## Al in Fm-3m, (111) cleavage through a layer of substitutional Os on Al sites, 3.63 Os per nm² or 1 per 4 primitive cells of the plane, neutral cell, cut between atomic planes 2.30 Å apart
r²SCAN results
rigid separation energy (at a rigid opening of 0.25 Å): 0.192 J/m²
rigid separation energy (at a rigid opening of 0.45 Å): 0.515 J/m²
rigid separation energy (at a rigid opening of 0.51 Å): 0.620 J/m²
rigid separation energy (at a rigid opening of 0.65 Å): 0.863 J/m²
rigid separation energy (at a rigid opening of 0.9 Å): 1.244 J/m²
rigid separation energy (at a rigid opening of 1.4 Å): 1.744 J/m²

## Co in P6_3/mmc, (0001) cleavage through a layer of substitutional Al on Co sites, 4.78 Al per nm² or 1 per 4 primitive cells of the plane, neutral cell, cut between atomic planes 1.98 Å apart
GGA-PBEsol results
rigid separation energy (at a rigid opening of 0.25 Å): 0.407 J/m²
rigid separation energy (at a rigid opening of 0.45 Å): 1.036 J/m²
rigid separation energy (at a rigid opening of 0.54 Å): 1.345 J/m²
rigid separation energy (at a rigid opening of 0.65 Å): 1.720 J/m²
rigid separation energy (at a rigid opening of 0.9 Å): 2.510 J/m²
rigid separation energy (at a rigid opening of 1.4 Å): 3.646 J/m²